Simulation summary

Q: What does r2SCAN meta-GGA give for the (151) surface of MnNi5 (Cmmm)?
A: The work function is 4.51 eV.

Q: What does r2SCAN meta-GGA give for the TiRhSi (102) surface (#62)?
A: The work function is 4.03 eV.

Task: estimate the r2SCAN meta-GGA result for the Nd$_{5}$AsSe$_{4}$ (105) surface (#71).
Answer: work function 2.66 eV

Task: estimate the r2SCAN meta-GGA result for the Sc$_{2}$TaOs$_{3}$ (131) surface (#65).
Answer: work function 4.43 eV